DFT results

Calculations on MoCl5 adsorbed on a full inhibitor layer of butanoic acid (bound by nPrCOOH + OH* → C4H7O2* + H2O; 3.4 per nm²) on OH-terminated amorphous SiO2 (4.1 OH nm⁻²) (1.45 nm² cell) with rev-vdW-DF2//r2SCAN+rVV10 (remark: not checked against measurements; one patch of a glass that a learned potential made; the slab has a lower form) yield a molecular adsorption energy (negative if bound) of -1.10 eV.